We ran r²SCAN on silver sulfate (space group #121) and found that its elastic constant (C11) is 114 GPa, its elastic constant (C12) is 73.2 GPa, its elastic constant (C13) is 35.9 GPa, its elastic constant (C33) is 35.2 GPa, its elastic constant (C44) is 6.3 GPa and its elastic constant (C66) is 11.1 GPa.